Computed values

Compound	Space group	System	experiment	Functional	Bulk modulus [GPa]
ScSb	Fm3̄m	on the lattice of ScBi	unstrained ScSb (Fm-3m): bulk modulus 58 GPa	DFT (PBE)	49
B2 FeRh	Pm3̄m	-	-	DFT (PBE)	199
ordered In₀.₅Al₀.₅P	P6̄m2	-	-	MACE-MPA-0 (machine-learned potential)	70
Sn₂CO₆	C2	-	-	DFT (r2SCAN)	31